According to GGA-PBEsol, a neutral Se monovacancy (V_Se) (4-fold site) in Cr3Se4 (space group P-1, #2) (chromium-rich, 28 atoms/cell) has an energy of formation of 1.8 eV.

At the HSE level, a neutral Sn monovacancy (V_Sn) in SnY2C (space group R-3m, #166) (28 atoms per supercell, pure elements as reference) (remark: doubtful: it includes the strain energy of another functional's geometry) shows an energy of formation of 1.8 eV.